First-principles data

| compound | space group | case | measured | theory | remark | result |
|---|---|---|---|---|---|---|
| tetragonal YBiO4 (yttrium bismuth oxide) | #141 | - | - | hybrid DFT (HSE06) | - | calculated VBM–CBM gap 2.5 eV |
| cubic Mn-Sn compound Mn3Sn | #225 | - | Mn3Sn (phase not stated): ordered moment 3 μB (for Mn, approximate, non-collinear 120 degree order) | PBEsol+SOC | not the ground state | density of electronic states g(E) within roughly 0.2 eV on either side of the Fermi level 1.363 states/eV per atom; maximum local spin moment 3.144 μ_B; maximum on-site orbital magnetic moment (absolute value) 0.016 μ_B |
| TaMnNiRh | I-4m2 | +1.5% uniaxial strain along [001] | - | hybrid DFT (HSE06) | doubtful: it relaxed to a cell whose proportions differ from the given one's by over 8% | magnetic moment per atom 0.0 μB/atom |
| tetragonal BaCeCo2O6 (barium cerium cobalt oxide) | #123 | under an applied pressure of 4 GPa | - | DFT (PBEsol) | doubtful | magnetic moment per atom 0.2 μB/atom |
| tetragonal RbAgHgS2 (rubidium silver mercury sulfide) | #119 | - | - | DFT (PBEsol) | - | bulk modulus 31 GPa |
| monoclinic Bi3Te2S2 | #12 | - | - | DFT-LDA | - | density of electronic states g(E) within roughly 0.2 eV on either side of the Fermi level 0.411 states/eV per atom |
| tetragonal LaCoNb2O7Br | #123 | (001) in-plane biaxial strain of +0.75% | - | TASK | - | density of electronic states g(E) within roughly 0.4 eV on either side of the Fermi level 0.243 states/eV per atom; spin polarization ratio near the Fermi energy -96.11 %; maximum local spin moment 2.693 μ_B |
| tetragonal Mn-Fe-Co-Ni compound MnFe4Co4Ni | #99 | - | - | DFT (PBEsol) | - | magnetic moment per atom 1.5 μB/atom |
| orthorhombic Y2GaAl4Si (yttrium gallium aluminum silicide) | #38 | (001) in-plane biaxial strain of +1.5% | - | DFT (r2SCAN) | - | first-shell Al bond distance (max.) 3.509 Å; lattice strain Δd/d0 of the (001) planes -1.504 % |
| BaTi2SnO6 | P4/mmm | - | - | hybrid DFT (HSE06) | - | calculated VBM–CBM gap 2.5 eV |
| AuTaF6 | P42/mcm | - | - | SG4 | - | heat of formation -2.3 eV atom⁻¹ |
| orthorhombic Sc-Ni-Al compound ScNiAl2 | #63 | - | - | DFT-LDA | - | calculated VBM–CBM gap 0.0 eV |